| compound | space group | system | functional | remark | result |
|---|---|---|---|---|---|
| La3Y2Bi4Sb | Imm2 | - | MACE-MPA-0 (machine-learned potential) | - | transverse wave speed c_T in a polycrystalline solid 1.939 km s⁻¹; Debye temperature from elastic wave velocities 196.7 K |
| Pd8In | I4/mmm | - | r2SCAN | - | formation enthalpy -0.24 eV atom⁻¹ |
| AsP | - | substitutional Ge impurity at the As site (GeAs) in a sheet, 6.25% Ge doping | LDA | - | total spin moment per cell 1 μB; maximum local spin moment 0.446 μB |
| YAu4Sn | P4/mmm | (101) surface, 13.5 Å film | r2SCAN | - | average DOS within approximately ±0.2 eV of the Fermi level 0.359 states/eV per atom |
| Ge2Si(10-10) surface | P-3m1 | slab thickness 3.4 Å, H-passivated | HSE06 | - | VBM depth below vacuum 5.52 eV |
| YPd6Zn5(010) surface | Cmmm | 12.3 Å thick layer | r2SCAN | - | average nearest-neighbour interatomic distance 2.655 Å; geometric slab thickness excluding atomic radii 10.74 Å; separation of the closest pair of atoms 2.610 Å |
| InSn3Te4 | P4/mmm | substitutional Pb impurity at the Sn site (PbSn) (site 1 of 2), site fraction 1/12 | PBEsol | - | energy of substitution -0.12 eV |
| Pd3Cd | Pm-3m | - | mBEEF | - | average DOS within approximately ±0.4 eV of the Fermi level 0.833 states/eV per atom |
| SrMg2InSn(100) surface | I4mm | 11.7 Å thick layer | BEEF-vdW | doubtful: the k-mesh, or the interpolation on it, may be too coarse | E_vac − E_F 3.75 eV |
| CuTiGe | I4/mmm | Bi substituting for Ge, 1 in 18 | r2SCAN+D3(BJ) | - | average DOS within approximately ±0.4 eV of the Fermi level 0.382 states/eV per atom |
| ZrAg4(110) surface | I4/m | 13.9 Å thick layer | r2SCAN | - | average DOS within approximately ±0.2 eV of the Fermi level 0.398 states/eV per atom |
| Na2HgSnSe4 | I-4 | substitutional Ag impurity at the Hg site (AgHg), site fraction 1/4 | TM | doubtful: it includes the strain energy of another functional's geometry | energy of substitution 0.56 eV |
| SrPdTe | P63/mmc | substitutional S impurity at the Te site (STe), site fraction 1/18 | r2SCAN | - | calculated energy of the lowest unoccupied state relative to the highest occupied state 0.050 eV |
| FeCo3Ni2 | P3m1 | - | SevenNet-0 (machine-learned potential) | - | atomic volume 10.4 Å³/atom |
| AsSe2 | - | sheet | PBEsol | - | VBM depth below vacuum 4.95 eV |
| B2AsP | P-4m2 | neutral As monovacancy (VAs), supercell of 32 atoms | PBEsol | doubtful: the moment doesn't fit the electron count, so bands are partly filled on this k-mesh | calculated maximum gap around the Fermi energy 0.671 eV; calculated energy of the lowest unoccupied state relative to the highest occupied state 0.000 eV |
| RuRh2NiAl4(110) surface | P4mm | 10.5 Å thick layer | r2SCAN | - | average nearest-neighbour interatomic distance 2.501 Å; geometric slab thickness excluding atomic radii 8.485 Å; separation of the closest pair of atoms 2.388 Å |
| delta-Pd2Al3 | - | substitutional Tl impurity at the Al site (TlAl) (11-fold site), site fraction 1/27 | r2SCAN | - | a 4.230 Å; lattice parameter c 5.195 Å; average distance from the dopant site to its 11 nearest neighbors 2.901 Å; volumetric strain based on volume per atom 1.251 % |
| Pt3Au2 | P-3m1 | substitutional Ag impurity at the Au site (AgAu), site fraction 1/14 | r2SCAN | - | a 2.794 Å; lattice parameter c 11.92 Å; average distance from the dopant site to its 12 nearest neighbors 2.836 Å; volumetric strain based on volume per atom -0.118 % |
| GaAl6P2As5 | R3m | neutral As vacancy (site 1 of 5), 42-atom cell | PBEsol | doubtful | total spin moment per cell 0.374 μB; maximum local spin moment 0.036 μB |
| V10Mo | C2/m | - | r2SCAN | - | calculated VBM–CBM gap 0.00 eV |
| Ti2Nb2CN3 | C2/m | O substituting for N (next to 3 Nb and 3 Ti), 16.7% O | r2SCAN | - | a 10.21 Å; b 3.081 Å; lattice parameter c 5.368 Å; average distance from the dopant site to its 6 nearest neighbors 2.281 Å; volumetric strain based on volume per atom 0.581 % |
| Cd2ZnS2Se | Cm | neutral S monovacancy (VS) (next to 4 Cd), 24-atom simulation cell, with respect to the elemental phases | BEEF-vdW | doubtful: it includes the strain energy of another functional's geometry | energy of formation 1.85 eV |
| UCdO4 | R-3m | substitutional Tl impurity at the Cd site (TlCd), site fraction 1/4 | PBEsol | - | a 3.802 Å; lattice parameter c 18.25 Å; average distance from the dopant site to its 8 nearest neighbors 2.503 Å; volumetric strain based on volume per atom 2.276 % |
| Sc3GeN | P4/mbm | - | PBEsol | - | formation enthalpy -1.29 eV atom⁻¹ |
| cubic perovskite BaNbO3 | Pm-3m | - | r2SCAN | - | average DOS within approximately ±0.4 eV of the Fermi level 0.254 states/eV per atom |
| VMoC | P3m1 | neutral Mo monovacancy (v_{Mo}), supercell of 27 atoms | LDA | - | average DOS within approximately ±0.4 eV of the Fermi level 0.566 states/eV per atom |
| Mg4Au3Ge | P4/mmm | neutral Au monovacancy (VAu) (next to 6 Au and 8 Mg), 32-atom simulation cell, with respect to the elemental phases | PBEsol | - | energy of formation 1.14 eV |
| Rb2KNb3O9 | P3m1 | - | MVS | doubtful | hole effective mass (harmonic mean over directions) 1.716 mₑ |
| LiMgPtSb | F-43m | neutral Mg-on-Li antisite, 32-atom cell, from the pure elements | PBEsol | - | energy of formation 1.65 eV |
| Mg2CdZnTe4 | Amm2 | neutral Cd antisite on the Zn site (CdZn), 48-atom simulation cell, with respect to the elemental phases | PET-OMat-S (machine-learned potential) | - | energy of formation -0.09 eV |
| RbLiRuF6(11-20) surface | P312 | 5.3 Å thick layer | r2SCAN | doubtful: the run may have ended in a false, metastable or unconverged electronic or spin state | surface formation energy 0.73 J/m^2 |